| Formula | Space group | Theory | Average volume per atom [Å³ per atom] |
|---|---|---|---|
| CSe2 | P42/mnm | HSE06+D3 | 35.7 |